Na4Pd3IrO8 (C2/m) by r2SCAN meta-GGA => plasma energy 0.25 eV, v<sub>F</sub>,rms 0.79 ×10⁵ m/s, λ × ρ<sub>0</sub> 705 ×10⁻¹⁶ Ω m², smallest principal plasma frequency 0.12 eV, maximum Drude plasma frequency 0.35 eV, ρ<sub>0λ</sub> along the best axis 386 ×10⁻¹⁶ Ω m²
Cs<sub>2</sub>AgCo<sub>3</sub>F<sub>12</sub> (cesium silver cobalt fluoride) (C2/m) by r2SCAN+U => Co–F nearest-neighbor distance 1.83 Å, Ag–F nearest-neighbor distance 2.32 Å, Cs–F nearest-neighbor distance 3.04 Å
CaZn10In (Pmmm) by r2SCAN meta-GGA (remark: metallic, and in good metals electrons carry most of the heat) => Pugh ratio (K/G) 2.66, v<sub>l</sub> 3.97 km/s, shear sound velocity 1.99 km/s, average elastic wave velocity v<sub>m</sub> 2.23 km/s, Debye temperature (Θ<sub>D</sub>) 258 K, minimum phonon thermal conductivity 0.67 W m-1 K-1
Sc<sub>2</sub>V<sub>2</sub>O<sub>7</sub> (scandium vanadium oxide) (Fd-3m) by r2SCAN+U => magnetic ordering (Curie) temperature 52 K, mean-field transition temperature T<sub>MF</sub> 76 K, Curie–Weiss θ 76 K, width of the magnon spectrum 52 meV, spin-wave exchange stiffness D 86 meV Å², exchange stiffness parameter 0.60 pJ/m